First-principles data

crystal  space group  theory  result
SrSn5  Immm  PET-MAD-S 1.6 (machine-learned potential)  G_H 20.02 GPa; polycrystalline Young's modulus (Hill) 51.31 GPa; Poisson's ratio ν_H in the Hill approximation 0.282; polycrystalline longitudinal elastic wave velocity v_l 3.209 km s⁻¹; polycrystalline transverse sound velocity 1.770 km s⁻¹; Debye temperature from elastic constants 190.1 K
CsRbSe  P4/nmm  PBEsol  G_H 6.22 GPa; polycrystalline Young's modulus (Hill) 16.35 GPa; elastic stiffness constant C11 22.58 GPa; elastic stiffness constant C12 11.98 GPa; elastic stiffness constant C13 9.51 GPa; elastic stiffness constant C33 24.97 GPa
CsCuSe  Cmcm  PBEsol  G_H 6.26 GPa; polycrystalline Young's modulus (Hill) 16.62 GPa; Poisson's ratio ν_H in the Hill approximation 0.328; polycrystalline longitudinal elastic wave velocity v_l 2.379 km s⁻¹; polycrystalline transverse sound velocity 1.203 km s⁻¹
Nb8Co12GaSiGe2  P3m1  PET-OMat-S (machine-learned potential)  G_H 95.73 GPa; polycrystalline Young's modulus (Hill) 246.4 GPa; highest phonon frequency at q = 0 for the cell used in the calculation 427.3 cm-1; mixing enthalpy with respect to P-6m2 Nb4Co6SiGe and P-6m2 Nb4Co6GaGe 0.023 meV per atom; Poisson's ratio ν_H in the Hill approximation 0.287; polycrystalline longitudinal elastic wave velocity v_l 6.004 km s⁻¹
V5Cr3  P4/mmm  SevenNet-l3i5 (machine-learned potential)  G_H 52.55 GPa; polycrystalline Young's modulus (Hill) 146.6 GPa; elastic stiffness constant C11 343.9 GPa; elastic stiffness constant C12 182.0 GPa; elastic stiffness constant C13 183.3 GPa; elastic stiffness constant C33 306.8 GPa
Ca4Au6In2AlGa7  I-42m  PET-OMat-S (machine-learned potential)  G_H 16.93 GPa; polycrystalline Young's modulus (Hill) 46.74 GPa; highest phonon frequency at q = 0 for the cell used in the calculation 239.7 cm-1; mixing enthalpy with respect to P-4m2 Ca2Au3InGa4 and P-4m2 Ca2Au3InAl4 -7.671 meV per atom; Poisson's ratio ν_H in the Hill approximation 0.381; polycrystalline longitudinal elastic wave velocity v_l 3.295 km s⁻¹
AgZnInTe3  Cm  PBEsol  G_H 17.11 GPa; polycrystalline Young's modulus (Hill) 45.74 GPa; Poisson's ratio ν_H in the Hill approximation 0.337; polycrystalline longitudinal elastic wave velocity v_l 3.407 km s⁻¹; polycrystalline transverse sound velocity 1.691 km s⁻¹; Debye temperature from elastic constants 179.8 K
Mn3Fe2Ge3  P63/mcm  MACE-MPA-0 (machine-learned potential)  G_H 56.02 GPa; polycrystalline Young's modulus (Hill) 142.3 GPa; elastic stiffness constant C11 173.4 GPa; elastic stiffness constant C12 77.14 GPa; elastic stiffness constant C13 49.34 GPa; elastic stiffness constant C33 231.6 GPa